Al2GaNi2Si [No. 115] by DFT (r2SCAN) => mass density 5.23 g/cc, decomposition energy ΔE_d (compound minus competing phases) 40 meV/atom, cohesive energy E_c 4.46 eV atom⁻¹, electronic DOS g(E_F) 0.35 per eV per atom
Ga2Se6TlV [No. 1] by r2SCAN+rVV10 => mass density 5.46 g/cc, decomposition energy ΔE_d (compound minus competing phases) 83 meV/atom, cohesive energy E_c 3.57 eV atom⁻¹
F6O11Tc4 [No. 2] by r2SCAN+rVV10 => mass density 4.14 g/cc, decomposition energy ΔE_d (compound minus competing phases) 28 meV/atom, cohesive energy E_c 4.69 eV atom⁻¹
C2O3Sc [No. 2] by r2SCAN+rVV10 => mass density 2.67 g/cc, cohesive energy E_c 6.58 eV atom⁻¹
SrGaH5 [P21] by DFT (r2SCAN) => mass density 3.66 g/cc, decomposition energy ΔE_d (compound minus competing phases) 76 meV/atom, cohesive energy E_c 2.58 eV atom⁻¹
aluminium oxide [No. 36] by DFT (r2SCAN) => mass density 3.77 g/cc, decomposition energy ΔE_d (compound minus competing phases) 37 meV/atom, cohesive energy E_c 6.41 eV atom⁻¹ [measured: Al2O3 (phase not stated): density 4 g/cm³ (300 K), cohesive energy 3077 kJ/mol (298 K, atomisation enthalpy at 25 C, from thermochemical cycle)]
Ba3Ge2N2 [No. 11] by r2SCAN+rVV10 => mass density 5.43 g/cc, decomposition energy ΔE_d (compound minus competing phases) -25 meV/atom, cohesive energy E_c 4.29 eV atom⁻¹, electronic DOS g(E_F) 0.20 per eV per atom
In2LiTi3 [No. 123] by DFT (r2SCAN) => mass density 5.63 g/cc, cohesive energy E_c 3.58 eV atom⁻¹, electronic DOS g(E_F) 0.586 per eV per atom